DFT results

## tetragonal CoLaP (I41md), (001)-plane biaxial strain: -0.8%
LDA results
N(E) within ~0.2 eV of EF: 0.975 states/eV per atom
E_strained − E_unstrained: 1.327 meV atom⁻¹
average in-plane normal stress (+ tensile, − compressive): -1.613 GPa

## trigonal Pt2InTe3 (P-3m1)
HSE06 results
N(E) within ~0.2 eV of EF: 0.381 states/eV per atom

## cubic GaPt2V (Fm-3m)
LDA results
N(E) within ~0.2 eV of EF: 1.197 states/eV per atom
Fermi velocity averaged over the Fermi surface: 2.556 10⁵ m/s
spin polarization P close to the Fermi level: 41.60 %
largest atomic spin magnetic moment: 1.217 μ_B

## cubic PtCoSi (F-43m), constrained to the IrPtSi lattice
PBEsol results
N(E) within ~0.2 eV of EF: 0.634 states/eV per atom
Fermi velocity averaged over the Fermi surface: 4.753 10⁵ m/s
largest atomic spin magnetic moment: 0.000 μ_B

## Al3RhGa2 (Immm)
r2SCAN+rVV10 results
N(E) within ~0.2 eV of EF: 0.223 states/eV per atom

## trigonal Ga2LaSi2 (P-3m1)
r2SCAN+rVV10 results
N(E) within ~0.2 eV of EF: 0.381 states/eV per atom

## monoclinic Ti4BO (P2/m)
HSE06 results
N(E) within ~0.2 eV of EF: 0.502 states/eV per atom
G_Hill: 69.45 GPa
aggregate Young's modulus Y (VRH): 181.8 GPa
νH: 0.309
speed of sound (longitudinal, polycrystalline): 7.319 km s⁻¹
polycrystalline shear wave velocity: 3.850 km s⁻¹

## trigonal Zr4CN3 (P-3m1)
r²SCAN results
N(E) within ~0.2 eV of EF: 0.259 states/eV per atom

## trigonal In2Ag2MgLa (P-3m1)
PBEsol results
N(E) within ~0.2 eV of EF: 0.603 states/eV per atom
G_Hill: 20.75 GPa
aggregate Young's modulus Y (VRH): 56.25 GPa
C11: 114.0 GPa
C12: 56.01 GPa
C13: 55.25 GPa

## orthorhombic Cu2Ba3O5 (Immm)
PBEsol results
N(E) within ~0.2 eV of EF: 0.212 states/eV per atom
G_Hill: 46.76 GPa
aggregate Young's modulus Y (VRH): 121.3 GPa
νH: 0.297
speed of sound (longitudinal, polycrystalline): 4.989 km s⁻¹
polycrystalline shear wave velocity: 2.681 km s⁻¹

## TaNb3CN (Cm)
LDA results
N(E) within ~0.2 eV of EF: 0.636 states/eV per atom

## tetragonal CuNiTiSi2 (I-4m2)
SG4 results
N(E) within ~0.2 eV of EF: 0.387 states/eV per atom

## tetragonal AgTa2 (P4/nmm)
HISS+SOC results
N(E) within ~0.2 eV of EF: 0.443 states/eV per atom

## hcp Mn
PBEsol results
N(E) within ~0.2 eV of EF: 1.373 states/eV per atom
Fermi velocity averaged over the Fermi surface: 3.205 10⁵ m/s
G_Hill: 131.0 GPa
aggregate Young's modulus Y (VRH): 344.6 GPa
C11: 489.4 GPa
C12: 263.1 GPa
measured: Mn (I-43m): Young's modulus = 201.6 GPa (298 K); Mn (α, I-43m): shear modulus = 79.5 GPa

## cubic ZnAu2Ge (Fm-3m)
r²SCAN results
N(E) within ~0.2 eV of EF: 0.433 states/eV per atom
Fermi velocity averaged over the Fermi surface: 9.397 10⁵ m/s
direction-averaged ωp: 8.287 eV
direction-averaged resistivity scaling figure of merit (ρ0λ): 7.561 10⁻¹⁶ Ω m²

## V2MoS5Te (P3m1)
r2SCAN+D3(BJ) results
N(E) within ~0.2 eV of EF: 0.254 states/eV per atom
spin polarization P close to the Fermi level: -68.04 %
largest atomic spin magnetic moment: 0.975 μ_B

## cubic BiSnAu (F-43m)
MS0 results
remark: doubtful
N(E) within ~0.2 eV of EF: 0.351 states/eV per atom

## tetragonal ZnAg2Pd2 (I4/mmm)
vdW-DF3-opt1 results
N(E) within ~0.2 eV of EF: 0.243 states/eV per atom

## monoclinic IrV (P21/m), constrained to the NbIr lattice
SOGGA11 results
N(E) within ~0.2 eV of EF: 1.072 states/eV per atom
Fermi velocity averaged over the Fermi surface: 2.793 10⁵ m/s

## tetragonal LiO (P42/mmc), constrained to the AgO lattice
SCAN+rVV10 results
N(E) within ~0.2 eV of EF: 1.270 states/eV per atom
Fermi velocity averaged over the Fermi surface: 2.235 10⁵ m/s

## In2AlAs3 (Cm)
r²SCAN results
N(E) within ~0.2 eV of EF: 0.360 states/eV per atom

## LaInGe (C2/m)
r2SCAN+D3(BJ) results
N(E) within ~0.2 eV of EF: 0.434 states/eV per atom

## BaY3Pd (Pm-3m)
HSE06 results
remark: doubtful
N(E) within ~0.2 eV of EF: 0.990 states/eV per atom

## cubic Ti2BaKO6 (Fm-3m)
HSE06 results
N(E) within ~0.2 eV of EF: 0.226 states/eV per atom
spin polarization P close to the Fermi level: -100 %
largest atomic spin magnetic moment: 0.202 μ_B

## tetragonal AgSb (I41/amd)
rVV10 results
N(E) within ~0.2 eV of EF: 0.448 states/eV per atom

## orthorhombic Cu3Ca2 (Immm)
PBEsol results
N(E) within ~0.2 eV of EF: 0.504 states/eV per atom
G_Hill: 24.80 GPa
aggregate Young's modulus Y (VRH): 65.13 GPa
direction-averaged ωp: 4.537 eV
direction-averaged resistivity scaling figure of merit (ρ0λ): 14.66 10⁻¹⁶ Ω m²
νH: 0.313

## tetragonal NiZr4Si (I422)
HSEsol results
N(E) within ~0.2 eV of EF: 0.825 states/eV per atom

## monoclinic Zr2HfN (C2), uniaxial [100] strain of +1%, laterally clamped
HSE06 results
N(E) within ~0.2 eV of EF: 0.233 states/eV per atom
E_strained − E_unstrained: 1.431 meV atom⁻¹
stress along the uniaxial loading direction (positive for tension): 2.514 GPa

## NiAlGe (F-43m)
r²SCAN results
N(E) within ~0.2 eV of EF: 0.330 states/eV per atom
Fermi velocity averaged over the Fermi surface: 9.203 10⁵ m/s
direction-averaged ωp: 7.299 eV
direction-averaged resistivity scaling figure of merit (ρ0λ): 8.954 10⁻¹⁶ Ω m²

## tetragonal Ni2HfZrGe4 (P4mm)
HSE06 results
remark: doubtful: the cells may be in different spin or electronic states, so their differences needn't come from the stated change
N(E) within ~0.2 eV of EF: 0.399 states/eV per atom

## tetragonal NiSi2 (I4/mcm), constrained to the NiAl2 lattice
MS1 results
N(E) within ~0.2 eV of EF: 0.399 states/eV per atom

## tetragonal AlRu3Mo4 (P4/mmm)
SCAN+rVV10 results
N(E) within ~0.2 eV of EF: 0.817 states/eV per atom